Computed values

Formula	Space group	Case	measured	Theory	Remark	Computed band-gap energy [eV]
Co3CuSn4	P3m1	-	-	HSE06	-	0.00
face-centered cubic gold	-	-2.4% [110] uniaxial strain	unstrained Au (Fm-3m): band gap = 0 eV (a metal, no gap)	HSE06	-	0.00
manganous sulfate (MnSO4)	Cmcm	-3.6% (001) biaxial strain	-	PBEsol+U	-	3.85
HfTeHI	R3m	[1-100], [0001] shear strain component = +2.25%	-	DD-PBE0	-	1.96
CdFeRh4Al2	P4/mmm	-	-	r2SCAN	-	0.00
SrRh4P3	P4/mmm	-	-	rSCAN	-	0.00
Pd2BiTe	P-6m2	+1.2% [1-100] uniaxial strain	-	HISS	-	0.00
Pb2ZnO2Cl2	C2/m	-	-	DD-RSH-CAM	-	4.18
LaLuCu2O6	R32	-	-	HSE06	-	0.00
SnGePb4	P-3m1	-	-	LAK	-	0.00
TaAg6Sb	P4/mmm	-	-	TM	-	0.00
LiCu2AgZrSe4	P-42m	[001], [100] shear strain component = +1.5%	-	TASK	-	2.38
Zn2GaAl	Pmma	-	-	r2SCAN	-	0.00
manganese fluorotitanate (MnTiF6)	P-1	-	-	GW (G0W0 from r2SCAN)	-	4.72
PdPtB	P2/m	-	-	r2SCAN+rVV10	-	0.00
AuBi3O6	P2/m	-	-	MGGAC	-	1.54
La5As4P	R-3m	-	-	HSE06	doubtful: the gap is so narrow that the bands may be crossed or inverted	0.07
CaSeO3	P21/c	-1.5% biaxial strain in the (010) plane	-	HSE06	-	5.83
ZrMn2Pd9	P4/mmm	-	-	LDA	-	0.00
BaPt4Ag	F-43m	-	-	HISS	-	0.00
Zn8S6TeSe	Pm	-	-	mBJ	-	3.23
MgAg2ZrSe4	I-4	+3.6% (001) biaxial strain	-	HSE06	-	2.50
Sn4GeTe5	I4	+1% (001) biaxial strain	-	HSE06	-	0.77
C2ZnN2	I-42d	under an applied pressure of 12 GPa	-	HSE06+D3	-	5.93
PbAu2SiS4	I222	-	-	AM05	-	1.57
ScCu2O4	I41/a	-	-	HISS	-	0.00
C4H4As8	P21/c	under an applied pressure of 4 GPa	-	r2SCAN+D3(BJ)	-	0.00
ScFeSb	P63mc	-	-	TM	-	0.00
BaSrAl4Se4Te4	C222	-	-	GW (G0W0 from HSE06)	-	3.54
C18H12CuS12	P-1	-	-	rVV10	-	0.00
HfCoSi	Pnma	-	-	LDA	-	0.00
Ti2PdNiSi4	Pm	-2.4% uniaxial strain along [010]	-	HSE06	-	0.00